According to r2SCAN meta-GGA, dissolved Ru in TiSi₂ in Fddd, No. 70 (rich conditions defined by equilibrium with the elemental solids or by vacancy formation energies falling to zero, other intermetallic or compound phases disregarded) (remark: not checked against measurements) has an equilibrium activation energy of diffusion as an interstitial, from its most stable site (Ti-rich) of 2.26 eV and an equilibrium activation energy of diffusion as an interstitial, from its most stable site (Si-rich) of 3.85 eV.